Crystal  Symmetry  Case  Functional  Remark  Result
Tl5HF4  C2/m  -  DFT (PBEsol)  -  formation energy per atom -1.22 eV/atom
GeI$_6$Mn$_2$  P$\bar{3}$1m  -  vdW-DF-C09  -  theoretical E$_g$ 1.47 eV
Co$_2$Mg$_3$Y$_2$  C2/m  -  r2SCAN meta-GGA  doubtful: it includes the strain energy of another functional's geometry  formation energy per atom -0.04 eV/atom
Mg2RuH6  Fm-3m  at 6 GPa  r2SCAN meta-GGA  doubtful: two programs disagree under PBEsol  hole effective mass (harmonic mean over directions) 7.550 m₀
ScNiCoGe  F-43m  at 15 GPa  LAK  -  near-Fermi-level density of states (DOS, window half-width ≈ 0.2 eV) 0.871 states/eV per atom; mean Fermi speed 2.770 10⁵ m/s
Mg$_2$PbS$_3$  P$\bar{3}$m1  -  r2SCAN meta-GGA  -  average electron effective mass 0.42 m₀
Ca2LuAgTe4  P2/m  -  DFT (PBEsol)  -  Debye temperature from elastic constants 208.1 K
VMo2TaSe8  P3m1  on the lattice of VMo2TaS8  HSE06 hybrid DFT  -  theoretical E$_g$ 0.00 eV
BaPt3B  P4mm  -  DFT (PBEsol)  without LO-TO splitting  highest-frequency Γ mode without LO–TO splitting 492 cm⁻¹
Co$_2$ScTi$_4$Y  Pm  -  PET-MAD-S 1.6 (machine-learned potential)  -  mean atomic volume 17.8 Å³ per atom
1T-NbS2  P-3m1  -  OFR2  -  near-Fermi-level density of states (DOS, window half-width ≈ 0.2 eV) 0.620 states/eV per atom; mean Fermi speed 4.330 10⁵ m/s
NbU$_2$  P6/mmm  -  HSE06 hybrid DFT  -  mean atomic volume 18.7 Å³ per atom